Computed values

[r2SCAN meta-GGA] VBaNaF₆ (space group P312, No. 149), -1% biaxial strain in the (0001) plane: net magnetization = 0.22 μB per atom
[DFT (PBEsol)] NpTe (space group Fm-3m): net magnetization = 2.24 μB per atom
[DFT (PBEsol)] GdZn₂ (space group Fd3̄m, No. 227), +2% uniaxial strain along [110]: net magnetization = 0.00 μB per atom
[PBE0] fergusonite NbGdO₄: net magnetization = 1.17 μB per atom
[HSE06 hybrid DFT] VPbO2 (space group R-3m): net magnetization = 0.49 μB per atom
[r2SCAN meta-GGA] Mn3B4 (space group Immm): net magnetization = 1.01 μB per atom
[MS1] Pt₃Fe₅ (space group I4̄m2, No. 119), at 6 GPa: net magnetization = 1.93 μB per atom
[r2SCAN meta-GGA] Mn₁₂Si₅ (space group R32, No. 155) (remark: doubtful): net magnetization = 1.14 μB per atom
[OFR2] SnAlFe₆ (space group P4/mmm, No. 123): net magnetization = 1.59 μB per atom
[HSE06+D3(BJ)] UNTe (space group P4/nmm, No. 129): net magnetization = 0.33 μB per atom
[optB86b-vdW] Pd2MnGa (space group Fm-3m), at 10 GPa: net magnetization = 1.01 μB per atom
[HSE06 hybrid DFT] C₄H₂₄Cl₂N₈NiO₈S₄ (space group P1̄, No. 2): net magnetization = 0.04 μB per atom
[DFT (PBEsol)] Ca2MnO3 (space group Immm): net magnetization = 0.00 μB per atom
[r2SCAN meta-GGA] FeCuS₂ (space group I4̄, No. 82), +4.5% uniaxial strain along [001], other dimensions held: net magnetization = 0.00 μB per atom
[WC] Pt8Ni (space group I4/mmm): net magnetization = 0.23 μB per atom
[r2SCAN meta-GGA] ordered PbMnS₀.₅Te₁.₅ (space group C2/m, No. 12) (remark: not the ground state): net magnetization = 1.25 μB per atom
[DFT (PBEsol)] FeHfBC (space group P4/nmm, No. 129), +3% biaxial strain in the (001) plane (remark: not the ground state): net magnetization = 0.30 μB per atom
[DFT (PBEsol)] VKHFBr₂ (space group Pmmm, No. 47), on the lattice of KVHFCl2: net magnetization = 0.33 μB per atom
[DFT (PBEsol)] PtCr₂WC (space group P4/mmm, No. 123): net magnetization = 0.00 μB per atom
[GAM] MnAl2SnO6 (space group R3): net magnetization = 0.50 μB per atom
[TM] GaNi₂Co (space group P4/mmm, No. 123), -1% biaxial strain in the (001) plane: net magnetization = 0.52 μB per atom
[GAM] IrCr₅ (space group P4/mmm, No. 123), -2% biaxial strain in the (100) plane (remark: doubtful): net magnetization = 0.48 μB per atom
[HSE06 hybrid DFT] Al₄AgCoRu₃ (space group Fmm2, No. 42), +1.2% biaxial strain in the (001) plane: net magnetization = 0.33 μB per atom
[AM05] GaCe (space group Cmcm, No. 63): net magnetization = 0.43 μB per atom